First-principles data

TiSiO4 (titanium orthosilicate) (No. 109) was studied in GGA-PBEsol, where its E_f equals -2.87 eV atom⁻¹. MgSnO2 (P4mm) was studied in r²SCAN (remark: doubtful: it includes the strain energy of another functional's geometry), where its E_f equals -1.95 eV atom⁻¹. Within GGA-PBEsol, IrPdGe2 (P21) is found to have an E_f of -0.28 eV atom⁻¹. Within MACE-MPA-0 (machine-learned potential), LaPt2Si2 (No. 139) is found to have an E_f of -1.04 eV atom⁻¹. Sn3HfF10 (No. 47) was studied in AM05, where its E_f equals -2.84 eV atom⁻¹. Within PBE+D4, AlBN2 (No. 38) (remark: doubtful: it includes the strain energy of another functional's geometry) is found to have an E_f of -0.84 eV atom⁻¹. HfNb2SnO8 (P-4m2) was studied in GGA-PBE, where its E_f equals -2.46 eV atom⁻¹. Within r²SCAN, NaCl-type potassium bromide is found to have an E_f of -2.08 eV atom⁻¹. As measured, KBr (Fm-3m) has a formation enthalpy of -94.12 kcal/mol (NaCl type, 298 K). Within GGA-PBEsol, CaIn (I4/mmm) is found to have an E_f of -0.51 eV atom⁻¹. Al3B5N8 (No. 6) was studied in PBE+D3(BJ), where its E_f equals -0.87 eV atom⁻¹. Within PBEsol+D3(BJ), AuInO2 (No. 166) (remark: doubtful: it includes the strain energy of another functional's geometry) is found to have an E_f of -0.98 eV atom⁻¹. Co3RuSi4 (No. 146) was studied in MACE-MPA-0 (machine-learned potential), where its E_f equals -0.61 eV atom⁻¹. Gd2O3 (Ia-3) was studied in MACE-MPA-0 (machine-learned potential), where its E_f equals -3.64 eV atom⁻¹. Experimentally, Gd2O3 (Ia-3) has a formation enthalpy of -434 kcal/mol (298 K). Ta2TiC3 (No. 164) was studied in GGA-PBE, where its E_f equals -0.77 eV atom⁻¹. Within LDA, Ag9CuIn2Sn4 (No. 8) (remark: doubtful: it includes the strain energy of another functional's geometry) is found to have an E_f of 0.05 eV atom⁻¹. Within PBE+U, KV3O8 (potassium trivanadate) (No. 11) is found to have an E_f of -2.37 eV atom⁻¹.